According to r²SCAN, K4Mo2O6S2·3H2O (C2/c) has a phonon contribution to the Helmholtz free energy (T = 50 K) of 120 meV atom⁻¹, a phonon contribution to the Helmholtz free energy (T = 100 K) of 117 meV atom⁻¹, a phonon contribution to the Helmholtz free energy (T = 200 K) of 103 meV atom⁻¹, a phonon contribution to the Helmholtz free energy (T = 298 K) of 82 meV atom⁻¹, a phonon contribution to the Helmholtz free energy (T = 600 K) of -16 meV atom⁻¹ and a phonon contribution to the Helmholtz free energy (T = 1000 K) of -194 meV atom⁻¹.
According to r²SCAN, α-lithamide has a phonon contribution to the Helmholtz free energy (T = 50 K) of 185 meV atom⁻¹, a phonon contribution to the Helmholtz free energy (T = 100 K) of 184 meV atom⁻¹, a phonon contribution to the Helmholtz free energy (T = 200 K) of 179 meV atom⁻¹, a phonon contribution to the Helmholtz free energy (T = 298 K) of 169 meV atom⁻¹, a phonon contribution to the Helmholtz free energy (T = 600 K) of 112 meV atom⁻¹ and a phonon contribution to the Helmholtz free energy (T = 1000 K) of -8 meV atom⁻¹.
At the r²SCAN+U level, MgNi2IrO6 (No. 146) shows a phonon contribution to the Helmholtz free energy (T = 50 K) of 70 meV atom⁻¹, a phonon contribution to the Helmholtz free energy (T = 100 K) of 69 meV atom⁻¹, a phonon contribution to the Helmholtz free energy (T = 200 K) of 62 meV atom⁻¹, a phonon contribution to the Helmholtz free energy (T = 298 K) of 48 meV atom⁻¹, a phonon contribution to the Helmholtz free energy (T = 600 K) of -30 meV atom⁻¹ and a phonon contribution to the Helmholtz free energy (T = 1000 K) of -189 meV atom⁻¹.
At the r²SCAN+rVV10 level, SbAsTe3 (No. 12) shows a phonon contribution to the Helmholtz free energy (T = 50 K) of 17 meV atom⁻¹, a phonon contribution to the Helmholtz free energy (T = 100 K) of 8 meV atom⁻¹, a phonon contribution to the Helmholtz free energy (T = 200 K) of -23 meV atom⁻¹, a phonon contribution to the Helmholtz free energy (T = 298 K) of -66 meV atom⁻¹, a phonon contribution to the Helmholtz free energy (T = 600 K) of -243 meV atom⁻¹ and a phonon contribution to the Helmholtz free energy (T = 1000 K) of -537 meV atom⁻¹.
At the r²SCAN level, LaAuO3 (No. 11) shows a phonon contribution to the Helmholtz free energy (T = 50 K) of 57 meV atom⁻¹, a phonon contribution to the Helmholtz free energy (T = 100 K) of 54 meV atom⁻¹, a phonon contribution to the Helmholtz free energy (T = 200 K) of 42 meV atom⁻¹, a phonon contribution to the Helmholtz free energy (T = 298 K) of 21 meV atom⁻¹, a phonon contribution to the Helmholtz free energy (T = 600 K) of -79 meV atom⁻¹ and a phonon contribution to the Helmholtz free energy (T = 1000 K) of -269 meV atom⁻¹.
According to r²SCAN, Ca5MnP4 (No. 8) has a phonon contribution to the Helmholtz free energy (T = 50 K) of 35 meV atom⁻¹, a phonon contribution to the Helmholtz free energy (T = 100 K) of 32 meV atom⁻¹, a phonon contribution to the Helmholtz free energy (T = 200 K) of 16 meV atom⁻¹, a phonon contribution to the Helmholtz free energy (T = 298 K) of -11 meV atom⁻¹, a phonon contribution to the Helmholtz free energy (T = 600 K) of -135 meV atom⁻¹ and a phonon contribution to the Helmholtz free energy (T = 1000 K) of -359 meV atom⁻¹.
According to r²SCAN+U, SrFeTeO6 (No. 5) has a phonon contribution to the Helmholtz free energy (T = 50 K) of 68 meV atom⁻¹, a phonon contribution to the Helmholtz free energy (T = 100 K) of 66 meV atom⁻¹, a phonon contribution to the Helmholtz free energy (T = 200 K) of 57 meV atom⁻¹, a phonon contribution to the Helmholtz free energy (T = 298 K) of 40 meV atom⁻¹, a phonon contribution to the Helmholtz free energy (T = 600 K) of -46 meV atom⁻¹ and a phonon contribution to the Helmholtz free energy (T = 1000 K) of -215 meV atom⁻¹.
According to r²SCAN, Ba3Hf2TiO9 (No. 164) has a phonon contribution to the Helmholtz free energy (T = 50 K) of 54 meV atom⁻¹, a phonon contribution to the Helmholtz free energy (T = 100 K) of 52 meV atom⁻¹, a phonon contribution to the Helmholtz free energy (T = 200 K) of 40 meV atom⁻¹, a phonon contribution to the Helmholtz free energy (T = 298 K) of 19 meV atom⁻¹, a phonon contribution to the Helmholtz free energy (T = 600 K) of -83 meV atom⁻¹ and a phonon contribution to the Helmholtz free energy (T = 1000 K) of -275 meV atom⁻¹.
According to r²SCAN+rVV10, Pb7SnTe8 (No. 225) has a phonon contribution to the Helmholtz free energy (T = 50 K) of 10 meV atom⁻¹, a phonon contribution to the Helmholtz free energy (T = 100 K) of -1 meV atom⁻¹, a phonon contribution to the Helmholtz free energy (T = 200 K) of -39 meV atom⁻¹, a phonon contribution to the Helmholtz free energy (T = 298 K) of -90 meV atom⁻¹, a phonon contribution to the Helmholtz free energy (T = 600 K) of -290 meV atom⁻¹ and a phonon contribution to the Helmholtz free energy (T = 1000 K) of -616 meV atom⁻¹.
At the r²SCAN level, CaCl2-type platinic oxide shows a phonon contribution to the Helmholtz free energy (T = 50 K) of 79 meV atom⁻¹, a phonon contribution to the Helmholtz free energy (T = 100 K) of 78 meV atom⁻¹, a phonon contribution to the Helmholtz free energy (T = 200 K) of 71 meV atom⁻¹, a phonon contribution to the Helmholtz free energy (T = 298 K) of 58 meV atom⁻¹, a phonon contribution to the Helmholtz free energy (T = 600 K) of -16 meV atom⁻¹ and a phonon contribution to the Helmholtz free energy (T = 1000 K) of -168 meV atom⁻¹.
According to r²SCAN+U, CrSn(PO4)2 (No. 11) has a phonon contribution to the Helmholtz free energy (T = 50 K) of 90 meV atom⁻¹, a phonon contribution to the Helmholtz free energy (T = 100 K) of 89 meV atom⁻¹, a phonon contribution to the Helmholtz free energy (T = 200 K) of 81 meV atom⁻¹, a phonon contribution to the Helmholtz free energy (T = 298 K) of 68 meV atom⁻¹, a phonon contribution to the Helmholtz free energy (T = 600 K) of -6 meV atom⁻¹ and a phonon contribution to the Helmholtz free energy (T = 1000 K) of -155 meV atom⁻¹.
According to r²SCAN, BaCaSn (No. 129) has a phonon contribution to the Helmholtz free energy (T = 50 K) of 18 meV atom⁻¹, a phonon contribution to the Helmholtz free energy (T = 100 K) of 10 meV atom⁻¹, a phonon contribution to the Helmholtz free energy (T = 200 K) of -20 meV atom⁻¹, a phonon contribution to the Helmholtz free energy (T = 298 K) of -63 meV atom⁻¹, a phonon contribution to the Helmholtz free energy (T = 600 K) of -236 meV atom⁻¹ and a phonon contribution to the Helmholtz free energy (T = 1000 K) of -526 meV atom⁻¹.